Compound  Symmetry  Case  Functional  Remark  Result
a-SiO2, surface OH number density = 4.1 per nm²  -  etch step (*O)2SiF2 + HF(g) + NH3(g) → (*O)SiF3 + *OH + NH3(g) (HF breaking the Si-O back bond, with NH3 as the proton's relay; once the site has reacted with 1 HF), initial first coordination shell of one Si: F at 1.57, 1.57 Å and O at 1.61, 1.61 Å, in-plane cell area 1.45 nm²  ωB97M-V//r2SCAN+rVV10 with a CCSD(T) cluster correction  not checked against measurements; a proton is already shared or passed in the adsorbed state; one patch of a glass that a learned potential made; one site of one small amorphous model; the surface is metastable, as it has a lower form  total adsorption energy of both molecules before reaction, negative if bound -1.36 eV
the gas-phase protolysis Ti(NH2)2Br2 + NH3 → Ti(NH2)3Br + HBr  -  -  transition-state theory with Eckart tunneling on ωB97M-V//ωB97X-D3(BJ)  this method missed its lab check on rates  log₁₀[k_∞(100 °C)/(cm³ molec⁻¹ s⁻¹)] -21.4; log₁₀[k_∞(200 °C)/(cm³ molec⁻¹ s⁻¹)] -19.7; log₁₀[k_∞(300 °C)/(cm³ molec⁻¹ s⁻¹)] -18.6; log₁₀[k_∞(400 °C)/(cm³ molec⁻¹ s⁻¹)] -17.8
β-trisilicon tetranitride  -  C–Mg complex (C(Si)–Mg(Si)), charge -1, spin 1/2, about C1 symmetry, nucleus: Si with 4 N at 1.68 to 1.75 Å, 3.25 Å from the atom with the most spin  hybrid DFT (HSE06)  -  integrated spin magnetization in the atom's Voronoi volume 0.003 electrons; s-orbital spin population in the atom's PAW sphere -0.001 electrons; integrated p spin density inside the atomic PAW sphere -0.001 electrons; atomic d spin population ρ_d (PAW sphere) 0.004 electrons
O dangling bond (backed by two Al) with Cl in place of the O near the interface of amorphous Al2O3 on monolayer MoS2  -  2.0 Å deep in a-Al2O3, measured from interface 2  HISS  one site in one model; not checked against measurements  passivation reaction energy (negative if exothermic) exchanging atoms with Cl2 molecules and O2 molecules (Fermi level at mid-gap of monolayer MoS2) -0.47 eV
H-passivated Si(111) (initially one H per top-layer Si) with HF added at a coverage of 3.5 nm⁻²  -  recoil ejection of H from the surface, 1.15 nm² slab at 0 K, outermost H launched along the outward normal, 1 bond to substrate Si  r2SCAN molecular dynamics  this method missed its lab check on differences between elements' cohesive energies; from the kinematics of one elastic head-on hit from behind, so not a sputtering threshold  minimum incident He ion energy to reach the recoil threshold 6.83 eV; minimum incident Ne ion energy to reach the recoil threshold 24.2 eV; minimum incident Ar ion energy to reach the recoil threshold 45.8 eV; minimum incident Kr ion energy to reach the recoil threshold 93.5 eV; minimum incident Xe ion energy to reach the recoil threshold 145 eV; threshold incident electron energy E_th for knock-on ejection 2.02 keV
Si DB (back bonds: 2 Si, 1 O) + S near the HfO2/Si(001) interface  -  0.5 Å into the silicon from its upper (001) interface with HfO2 (interface 1)  TASK  one site in one model; one charge is only metastable; a lower structure may be missing; the passivant also bonds to other atoms; the same calculation in HSE06 missed its lab check  thermodynamic transition level ε(0/-1) relative to the Si valence band maximum -0.08 eV
bare amorphous Al2O3 substrate  -  C atom (bonded to H and 2 C; C-C 1.39 Å) of intact adsorbed pyridine, adsorbate coverage of 0.90 per nm²  r2SCAN on r2SCAN+rVV10 geometries  one small patch, and a learned potential made the glass; a bond of the surface opens  Bader effective charge of carbon in the ground state 0.01 e
the aqueous cleavage of the Si-H bond of SiH2(GeH3)-H (a cluster model of SiGe) by OH⁻ with N(CH3)4⁺  -  3 further explicit waters, etchant at 1 mol/L, its parts already together, associative path  ωB97M-V/SMD//B3LYP-D4  this method missed its lab check  ΔG of the reactant complex vs. separated reactants (25 °C) 24.8 kJ/mol; Gibbs free energy change at 25 °C from the separated reactants to transition state 1 (Si-O bond-forming step) 44.0 kJ/mol; relative free energy ΔG of the adduct IM1 at 25 °C (separated reactants taken as zero) 15.4 kJ/mol; ΔG‡(TS2) with respect to the separated reactants for Si–H bond scission at 25 °C 68.4 kJ/mol; ΔG(IM2) relative to isolated reactants (bond cleaved, new group on central atom, T = 25 °C) 47.6 kJ/mol; product-complex free energy at 25 °C, referenced to the free reactants -60.0 kJ/mol
amorphous In-Ga oxide (In:Ga = 1:5)  -  Ga atom (bonded to 5 O; to 4 O without the defect; 3.91 Å from the defect) at interstitial H (charge -1; as a hydroxyl; nearest metals Ga at 2.5 Å, In at 2.7 Å, Ga at 2.7 Å, Ga at 2.9 Å and Ga at 2.9 Å)  HSE06 on r2SCAN geometries  such values missed their lab check; a learned potential made the glass; metals trap two of the electrons, and in HSE06 such forms are almost never as stable as charge +1; the sign means little, as η is near 1  ⁷¹Ga quadrupolar coupling constant C_Q -18.5 MHz
sphalerite-structure AlN:(Ga,La) with 16.7 at.% Ga and 16.7 at.% La relative to all cations  -  zero stress, one Al32Ga8La8N48 special quasirandom structure (SQS)  HSE06 on r2SCAN+rVV10 geometries  not checked against measurements; sensitive to the k-mesh or electronic state  total energy relative to the wurtzite structure 31.3 meV per formula unit
adsorbed CH3NCH2 on the Al-terminated (110) surface of Al3Ta at a preadsorbed Al coverage of 17.2 atoms nm⁻²  -  supercell area of 1.4 nm²  RPBE//rev-vdW-DF2  the same calculation in rev-vdW-DF2 missed its lab check on clean surfaces; the surface itself rearranges  adsorption energy (negative values indicate binding) -0.71 eV; ΔΔE_ads vs. clean surface (positive = weaker binding) -0.05 eV
amorphous InGaZnO4  -  O atom (bonded to 2 In, 1 Ga and 1 Zn; 2.81 Å from the defect) at an O vacancy holding one H (charge -1; as H on metal; the missing O was bonded to 1 In and 2 Ga; nearest metals Ga at 1.7 Å, Ga at 1.8 Å, In at 2.4 Å, Zn at 2.8 Å and Zn at 3.2 Å)  LAK on r2SCAN geometries  such values missed their lab check; a learned potential made the glass; metals trap two of the electrons, and in HSE06 such forms are almost never as stable as charge +1  C_Q(¹⁷O) 4.54 MHz
a-InGaZnO (In:Ga:Zn = 4:1:1)  -  O atom (of a hydroxyl; neighbours Ga at 1.93 Å (which has 5 O), In at 2.25 Å (6 O); H at 0.971 Å; 0.97 Å from the defect) at interstitial H (charge +1; as a hydroxyl; nearest metals Ga at 2.3 Å, Ga at 2.6 Å, In at 2.7 Å, Zn at 3.2 Å and In at 3.2 Å)  HSE06 ΔSCF on r2SCAN geometries  a learned potential made the glass; without the cell's charged background, about 0.2 eV higher per unit of positive charge  ΔE_B(O 1s) with respect to the pristine-film O average 1.49 eV
Ga on As's site near the interface of Al2O3 on cation-terminated In0.5Ga0.5As(001)  -  7.9 Å into the In0.5Ga0.5As from interface 2, the lower cation-terminated (001) face of In0.5Ga0.5As against Al2O3, at a site bonded to 2 Ga + 2 In  HISS  one site in one model; shallow levels aren't counted  most stable defect charge state with the Fermi energy at the valence-band maximum of In0.5Ga0.5As 1 e; favored charge state under n-type-limit conditions, E_F = E_C of In0.5Ga0.5As -1 e
orthorhombic Hf0.5Zr0.5O2(100) slab supported on non-crystalline SiO2  -  Si atom (bonded to 4 O at 1.53 to 1.78 Å; 2.6 Å from the defect's centre; 3.3 Å into the amorphous SiO2 from the interface) at an O vacancy (charge +2; 3.0 Å into the amorphous SiO2 from the interface) in a stack  hybrid DFT (HSE06)  one small model of the interface; the alloy is an ordered stand-in  IAO partial charge on Si in the ground state 1.86 e
cubic indium monophosphide  F-43m  P–vacancy complex (P(In)–V(In)), charge 0, spin 1/2, about Cs symmetry, nucleus: In with 4 P at 2.55 to 2.58 Å, 2.55 Å from the atom with the most spin, mean of 2 alike  r2SCAN on HSE06 geometries  a lower, rearranged state exists; the isotropic part lacks core polarization; in a test radical the isotropic part was over 25% off the all-electron value  A_iso(¹¹⁵In) -83.3 MHz; b(¹¹⁵In) (A∥ = a + 2b) 1.81 MHz